Calculated properties

With PBEsol on HSE06 geometries, we obtain for Os on Ti's site in rutile TiO2 [P42/mnm] (charge 0, spin 1, about D2h symmetry, nucleus: O with 3 Ti at 1.90 to 1.99 Å, 5.39 Å from the atom with the most spin, mean of 4 alike) (remark: the sign means little, as η is near 1) a CQ(¹⁷O) of 1.04 MHz. Calculations on an Ag interstitial (Ag(i)) in α-Al2O3 (charge +2, spin 1/2, about Ci symmetry, nucleus: O with 4 Al at 1.92 to 2.10 Å and 1 Ag at 2.07 Å, 2.07 Å from the atom with the most spin, mean of 4 alike) with r2SCAN on HSE06 geometries (remark: the sign means little, as η is near 1) yield a CQ(¹⁷O) of 2.68 MHz. With r2SCAN on HSE06 geometries, we obtain for the Ti-vacancy pair (Ti(Mg)–V(Mg)) in periclase (MgO) (charge +1, spin 1/2, about Cs symmetry, nucleus: O with 6 Mg at 2.08 to 2.14 Å, 2.93 Å from the atom with the most spin) (remark: HSE06, which gave the structure, may spread the hole too far) a CQ(¹⁷O) of -0.92 MHz and a Voronoi atomic spin population ρ of 0.044 electrons. With r2SCAN on HSE06 geometries, we obtain for Ga on Zr's site next to a vacancy of O in monoclinic ZrO2 [P21/c] (charge 0, spin 1/2, on the O site with 3 Zr at a mean 2.09 Å, about C1 symmetry, nucleus: O with 1 Ga at 2.01 Å and 2 Zr at 2.04 to 2.07 Å, 3.67 Å from the atom with the most spin) (remark: this charge is never the stable one) a CQ(¹⁷O) of -1.34 MHz and a Voronoi atomic spin population ρ of 0.043 electrons. Calculations on the Al-F pair (Al(Si)–F(O)) in zircon (ZrSiO4) (charge -1, spin 1/2, about Cs symmetry, nucleus: O with 1 Si at 1.61 Å and 2 Zr at 2.16 to 2.19 Å, 2.16 Å from the atom with the most spin) with PBEsol on HSE06 geometries (remark: the sign means little, as η is near 1) yield a CQ(¹⁷O) of -2.51 MHz. With r2SCAN on HSE06 geometries, we obtain for Cd on Ge's site in rutile GeO2 [P42/mnm] (charge -1, spin 1/2, about D2h symmetry, nucleus: O with 2 Ge at 1.79 Å and 1 Cd at 2.11 Å, 2.11 Å from the atom with the most spin, mean of 2 alike) (remark: the sign means little, as η is near 1) a CQ(¹⁷O) of 6.48 MHz. With r2SCAN on HSE06 geometries, we obtain for a substitutional Ti impurity at the Ga site (Ti(Ga)) in β-Ga2O3 [#12] (charge 0, spin 1/2, on the Ga site with 6 O at a mean 2.00 Å, about Cs symmetry, nucleus: O with 2 Ga at 1.84 Å and 1 Ti at 1.96 Å, 1.96 Å from the atom with the most spin) a CQ(¹⁷O) of 4.93 MHz and a Voronoi atomic spin population ρ of -0.007 electrons. With r2SCAN on HSE06 geometries, we obtain for the N-Li pair (N(O)–Li(i)) in low quartz (SiO2) (charge +1, spin 1/2, about C1 symmetry, nucleus: O with 2 Si at 1.59 to 1.62 Å, 2.71 Å from the atom with the most spin) a CQ(¹⁷O) of -4.87 MHz and a Voronoi atomic spin population ρ of 0.024 electrons. Calculations on the Hf-Zn pair (Hf(In)–Zn(Ga)) in InGaZnO4 [#10] (Ga and Zn ordered in rows, charge +1, spin 1/2, on the In site with 6 O at a mean 2.19 Å, about Cs symmetry, nucleus: O with 1 Ga at 1.95 Å and 3 In at 2.18 to 2.25 Å, 2.69 Å from the atom with the most spin) with r2SCAN on HSE06 geometries yield a CQ(¹⁷O) of -1.35 MHz and a Voronoi atomic spin population ρ of 0.034 electrons. With DD-PBE0 on HSE06 geometries, we obtain for a substitutional Zn impurity at the Y site (Zn(Y)) in cubic Y2O3 (charge +1, spin 1, on the Y site with 6 O at a mean 2.28 Å, about C2 symmetry, nucleus: O with 4 Y at 2.24 to 2.38 Å, 2.8 Å from the atom with the most spin, mean of 2 alike) (remark: a lower, rearranged state exists; the sign means little, as η is near 1) a CQ(¹⁷O) of -1.04 MHz. Calculations on the Ti-vacancy pair (Ti(Hf)–V(O)) in zircon-type HfSiO4 (charge -1, spin 1/2, about Cs symmetry, nucleus: O with 1 Si at 1.64 Å, 1 Hf at 2.09 Å and 1 Ti at 2.21 Å, 2.21 Å from the atom with the most spin) with PBEsol on HSE06 geometries (remark: the sign means little, as η is near 1) yield a CQ(¹⁷O) of -3.00 MHz. With HSE06, we obtain for the C-O pair (C(N)–O(N)) in wurtzite AlN (charge +1, spin 1/2, about C1 symmetry, nucleus: O with 4 Al at 1.93 to 1.96 Å, part of the defect, 3.13 Å from the atom with the most spin) (remark: the sign means little, as η is near 1) a CQ(¹⁷O) of -0.47 MHz and a quadrupolar asymmetry parameter ηQ of 0.90. Calculations on the Lu-Ti pair (Lu(Hf)–Ti(Hf)) in monoclinic HfO2 (charge +1, spin 1, about C1 symmetry, nucleus: O with 2 Hf at 2.13 to 2.21 Å and 1 Lu at 2.30 Å, 5.09 Å from the atom with the most spin) with r2SCAN on HSE06 geometries yield a CQ(¹⁷O) of -11.1 MHz and a Voronoi atomic spin population ρ of 0.650 electrons. Calculations on the Al-W pair (Al(Zr)–W(Hf)) in ordered Hf0.5Zr0.5O2 [#7] (polar orthorhombic phase, Hf and Zr in alternate (001) planes, charge -1, spin 1, about C1 symmetry, nucleus: O with 1 W at 2.10 Å, 2 Zr at 2.15 to 2.27 Å and 1 Hf at 2.25 Å, 2.1 Å from the atom with the most spin) with DD-PBE0 on HSE06 geometries (remark: the sign means little, as η is near 1) yield a CQ(¹⁷O) of 1.47 MHz. Calculations on a substitutional Cr impurity at the Ti site (Cr(Ti)) in tetragonal SrTiO3 [#140] (charge -1, spin 3/2, about C1 symmetry, nucleus: O with 2 Ti at 1.89 to 2.03 Å and 3 Sr at 2.71 to 2.78 Å, 4.31 Å from the atom with the most spin, mean of 2 alike) with r2SCAN on HSE06 geometries (remark: some of the distortion may be the host's own; its structure isn't quite that of the measured centre) yield a CQ(¹⁷O) of -0.91 MHz and a Voronoi atomic spin population ρ of 0.002 electrons. With r2SCAN on HSE06 geometries, we obtain for the Al-O pair (Al(La)–O(i)) in A-La2O3 (charge +1, spin 1/2, about C1 symmetry, nucleus: O with 1 O at 1.34 Å and 5 La at 2.69 to 3.00 Å, 1.34 Å from the atom with the most spin) a CQ(¹⁷O) of -15.2 MHz and a Voronoi atomic spin population ρ of 0.278 electrons. With r2SCAN on HSE06 geometries, we obtain for the N-N pair (N(O)–N(O)) in rutile SnO2 [#136] (charge 0, spin 1, about C2h symmetry, nucleus: O with 3 Sn at 2.06 to 2.08 Å, 2.92 Å from the atom with the most spin, mean of 4 alike) a CQ(¹⁷O) of 6.00 MHz and a Voronoi atomic spin population ρ of 0.024 electrons.